Relaxed structures from a DFT study of these cases:
- the reaction Pd* + Cl* + CH3OH(g) → Pd(OCH3)* + HCl(g) at a top Pd atom (originally bonded to 4 Cl) on α-PdCl2(110)
- the reaction Pd(OCH3)* + Cl* → Pd vacancy + PdCl(OCH3)(g) at a top Pd atom (originally bonded to 4 Cl) on α-PdCl2(110)
- the reaction Pd* + 2 Cl* → Pd vacancy + PdCl2(g) at a top Pd atom (originally bonded to 4 Cl) on α-PdCl2(110)
- the reaction Pd* + 2 Cl* + CH3OH(g) → Pd vacancy + PdCl(OCH3)(g) + HCl(g) at a top Pd atom (originally bonded to 4 Cl) on α-PdCl2(110)
- the vacancy left by removing a top Pd atom (originally bonded to 4 Cl) and 2 Cl on α-PdCl2(110)
- the etch reaction PdCl2(s) + CH3OH(g) → PdCl(OCH3)(g) + HCl(g) of bulk PdCl2 (Pnnm)
- a top Pd atom (originally bonded to 4 Cl) carrying 1 OCH3 (the surface has 1 Cl fewer) on α-PdCl2(110)

They can include metastable forms and reference structures, such as a clean host or a free molecule. Learned potentials proposed many of the starting structures, and made any amorphous part.

A slab (1 C, 47 Cl, 3 H, 1 O and 24 Pd atoms), relaxed in r2SCAN+rVV10 with the first 20 atoms held:
76
Lattice="13.2985 0 0 6.4494 11.6299 0 0 0 30" pbc="T T F"
Cl 9.604 1.729 6
Cl 7.892 4.637 6
Cl 6.179 7.544 6
Cl 17.766 10.452 6
Cl 6.134 1.641 6.928
Cl 4.422 4.548 6.93
Cl 16.008 7.456 6.928
Cl 14.296 10.364 6.93
Pd 11.44 0.853 7.105
Pd 3.921 2.296 7.088
Pd 9.727 3.76 7.105
Pd 15.507 5.203 7.088
Pd 8.015 6.668 7.105
Pd 13.795 8.111 7.088
Pd 6.303 9.575 7.104
Pd 12.083 11.018 7.088
Cl 3.413 0.039 7.16
Cl 1.701 2.946 7.162
Cl 13.287 5.854 7.16
Cl 11.575 8.761 7.162
Cl 11.598 2.901 8.16
Cl 9.889 5.813 8.152
Cl 8.178 8.721 8.151
Cl 6.458 11.626 8.161
Cl 8.532 1.099 9.507
Cl 6.83 4.011 9.493
Cl 5.12 6.921 9.488
Cl 16.693 9.818 9.511
Cl 5.104 1.042 10.414
Cl 14.983 6.85 10.414
Cl 3.396 3.948 10.544
Cl 13.273 9.764 10.462
Pd 10.393 0.236 10.581
Pd 2.892 1.693 10.612
Pd 8.69 3.149 10.569
Pd 14.478 4.599 10.611
Pd 6.985 6.06 10.558
Pd 12.769 7.507 10.57
Pd 5.266 8.963 10.57
Pd 11.055 10.417 10.571
Cl 12.26 5.253 10.668
Cl 10.555 8.163 10.72
Cl 8.836 11.066 10.669
Cl 13.979 2.348 10.809
Cl 8.848 5.202 11.631
Cl 7.141 8.107 11.627
Cl 10.543 2.283 11.652
Cl 18.702 11.002 11.657
Cl 5.804 3.413 12.946
Cl 4.1 6.318 12.939
Cl 7.484 0.486 12.987
Cl 15.646 9.2 12.993
Cl 4.041 0.52 13.933
Cl 14.011 6.174 13.932
Pd 7.643 2.536 14.038
O 2.047 3.152 14.026
Pd 5.962 5.46 14.007
Pd 11.806 6.913 14.04
Pd 17.52 8.348 14.039
Cl 12.294 9.188 14.021
Pd 10.068 9.863 14.041
Pd 1.779 1.136 14.057
Pd 13.452 3.897 14.055
Cl 11.276 4.67 14.148
Pd 15.785 11.245 14.061
Cl 9.604 7.602 14.236
Cl 7.849 10.488 14.151
Cl 12.846 1.681 14.302
H 3.796 3.145 15.101
Cl 7.769 4.567 15.144
H 2.906 4.687 15.085
Cl 6.064 7.476 15.138
Cl 9.434 1.635 15.189
C 2.803 3.6 15.152
Cl 17.594 10.349 15.195
H 2.325 3.333 16.098

A slab (1 C, 47 Cl, 3 H, 1 O and 24 Pd atoms), relaxed in r2SCAN+rVV10 with the first 20 atoms held:
76
Lattice="13.2985 0 0 6.4494 11.6299 0 0 0 30" pbc="T T F"
Cl 9.604 1.729 6
Cl 7.892 4.637 6
Cl 6.179 7.544 6
Cl 17.766 10.452 6
Cl 6.134 1.641 6.928
Cl 4.422 4.548 6.93
Cl 16.008 7.456 6.928
Cl 14.296 10.364 6.93
Pd 11.44 0.853 7.105
Pd 3.921 2.296 7.088
Pd 9.727 3.76 7.105
Pd 15.507 5.203 7.088
Pd 8.015 6.668 7.105
Pd 13.795 8.111 7.088
Pd 6.303 9.575 7.104
Pd 12.083 11.018 7.088
Cl 3.413 0.039 7.16
Cl 1.701 2.946 7.162
Cl 13.287 5.854 7.16
Cl 11.575 8.761 7.162
Cl 11.592 2.898 8.169
Cl 9.887 5.812 8.155
Cl 8.175 8.719 8.155
Cl 6.454 11.624 8.168
Cl 8.54 1.105 9.526
Cl 6.859 4.024 9.503
Cl 5.143 6.934 9.504
Cl 16.707 9.822 9.524
Cl 5.086 1.03 10.376
Cl 14.965 6.837 10.377
Cl 13.254 9.751 10.44
Cl 3.383 3.937 10.487
Pd 10.391 0.233 10.611
Pd 2.876 1.683 10.602
Pd 8.698 3.148 10.604
Pd 14.464 4.588 10.602
Pd 6.998 6.066 10.587
Pd 12.751 7.494 10.558
Pd 5.271 8.968 10.603
Pd 11.037 10.405 10.558
Cl 12.246 5.24 10.685
Cl 10.54 8.153 10.739
Cl 8.82 11.057 10.684
Cl 13.967 2.339 10.854
Cl 10.536 2.263 11.709
Cl 8.853 5.198 11.668
Cl 7.139 8.109 11.669
Cl 18.689 11.006 11.706
Cl 5.785 3.39 12.901
Cl 4.068 6.302 12.903
Cl 7.434 0.451 12.961
Cl 15.6 9.173 12.958
Cl 4.066 0.413 13.876
Cl 13.931 6.242 13.877
Pd 7.585 2.496 14.027
Pd 5.904 5.422 13.996
Pd 17.46 8.312 14.026
Cl 12.181 9.118 14.009
Pd 1.914 1.215 14.12
Pd 13.588 3.971 14.119
Pd 11.713 6.852 14.069
Pd 9.972 9.808 14.069
Pd 15.71 11.198 14.06
Cl 2.543 3.442 14.158
Cl 11.315 4.56 14.213
Cl 7.775 10.57 14.212
Cl 9.501 7.54 14.318
O 13.352 1.975 14.412
Cl 7.705 4.522 15.14
Cl 5.989 7.432 15.142
Cl 9.331 1.566 15.228
Cl 17.496 10.293 15.222
C 12.944 1.735 15.761
H 12.878 0.655 15.912
H 11.956 2.18 15.904
H 13.647 2.164 16.482

A slab (1 C, 47 Cl, 3 H, 1 O and 24 Pd atoms), relaxed in r2SCAN+rVV10 with the first 20 atoms held:
76
Lattice="13.2985 0 0 6.4494 11.6299 0 0 0 30" pbc="T T F"
Cl 9.604 1.729 6
Cl 7.892 4.637 6
Cl 6.179 7.544 6
Cl 17.766 10.452 6
Cl 6.134 1.641 6.928
Cl 4.422 4.548 6.93
Cl 16.008 7.456 6.928
Cl 14.296 10.364 6.93
Pd 11.44 0.853 7.105
Pd 3.921 2.296 7.088
Pd 9.727 3.76 7.105
Pd 15.507 5.203 7.088
Pd 8.015 6.668 7.105
Pd 13.795 8.111 7.088
Pd 6.303 9.575 7.104
Pd 12.083 11.018 7.088
Cl 3.413 0.039 7.16
Cl 1.701 2.946 7.162
Cl 13.287 5.854 7.16
Cl 11.575 8.761 7.162
Cl 11.586 2.893 8.179
Cl 9.888 5.813 8.155
Cl 8.176 8.72 8.154
Cl 6.446 11.621 8.179
Cl 8.525 1.096 9.517
Cl 6.863 4.034 9.465
Cl 5.157 6.934 9.464
Cl 16.69 9.81 9.519
Cl 5.056 1.017 10.35
Cl 14.94 6.816 10.35
Cl 13.229 9.735 10.418
Cl 3.36 3.923 10.524
Pd 10.356 0.212 10.623
Pd 2.854 1.67 10.643
Pd 8.675 3.141 10.595
Pd 14.442 4.574 10.643
Pd 6.995 6.064 10.573
Pd 12.73 7.479 10.565
Pd 5.254 8.95 10.595
Pd 11.014 10.393 10.564
Cl 12.224 5.225 10.716
Cl 8.798 11.045 10.715
Cl 10.522 8.141 10.765
Cl 13.953 2.33 10.968
Cl 10.474 2.24 11.74
Cl 8.836 5.186 11.675
Cl 7.122 8.1 11.674
Cl 18.635 10.96 11.741
Cl 5.831 3.413 12.814
Cl 4.115 6.332 12.812
Cl 7.4 0.427 12.94
Cl 15.559 9.149 12.944
H 12.136 1.268 13.711
Cl 4.113 0.438 13.847
Cl 13.978 6.267 13.848
Pd 5.856 5.392 14.008
Cl 12.217 9.136 13.988
Pd 7.463 2.423 14.104
Pd 11.765 6.872 14.106
Pd 17.338 8.237 14.104
Pd 10.018 9.838 14.105
Pd 15.513 11.08 14.204
Pd 2.016 1.277 14.331
Pd 13.695 4.026 14.333
Cl 11.404 4.58 14.317
Cl 7.839 10.634 14.314
Cl 2.661 3.508 14.375
Cl 9.55 7.565 14.388
C 12.385 1.403 14.767
O 13.594 2.115 14.948
H 12.489 0.426 15.243
Cl 7.575 4.44 15.235
Cl 5.86 7.359 15.233
H 11.585 1.956 15.261
Cl 8.963 1.361 15.509
Cl 17.133 10.063 15.511

A molecule (1 C, 1 Cl, 3 H, 1 O and 1 Pd atoms, net moment 2 μB), relaxed in r2SCAN+rVV10:
7
pbc="F F F"
Pd 1.005 1.247 0.832
Cl 1.323 2.682 2.479
O 0.625 -0.021 -0.505
C -0.51 -0.813 -0.662
H -0.22 -1.869 -0.684
H -0.997 -0.57 -1.613
H -1.226 -0.657 0.154

A molecule (1 C, 1 Cl, 3 H, 1 O and 1 Pd atoms), relaxed in r2SCAN+rVV10:
7
pbc="F F F"
Pd 0.755 0.252 1.833
Cl 0.924 2.366 1.258
O -0.459 -0.618 0.717
C -0.31 -0.503 -0.67
H -1 -1.243 -1.096
H -0.611 0.487 -1.025
H 0.701 -0.741 -1.016
